{"compound": "oxidation of the Ge–Si bond in the SiGe cluster model Ge(SiH3)(OH)2-SiH3 by H2O2 in aqueous solution", "system": "2 further explicit waters, etchant at 1 mol/L, multistep oxidation", "method": "B3LYP-D4/C-PCM", "remark": "this method missed its lab check; ωB97M-V's barriers for Ge and SiGe are far above those from measured etch rates", "Gibbs energy rise at 25 °C (between the two points that set ωB97M-V's barrier) [kJ/mol]": 68.0}
{"compound": "reaction Ni(cyclo[C(CHCH3)CHCHCHCH])(EtCp)* → Ni(EtCp)* + cyclo[C(CHCH3)CHCHCHCH]* on Si-terminated NiSi2(111)", "method": "harmonic transition-state theory on optB88-vdW//rev-vdW-DF2", "remark": "the same calculation in rev-vdW-DF2 missed its lab check on barriers", "log10 of the forward rate constant in s⁻¹ (200 °C)": 11.1, "log10 of the forward rate constant in s⁻¹ (300 °C)": 11.4, "log10 of the forward rate constant in s⁻¹ (400 °C)": 11.6, "log10 of the backward rate constant in s⁻¹ (300 °C, per site at unit coverages)": -4.4}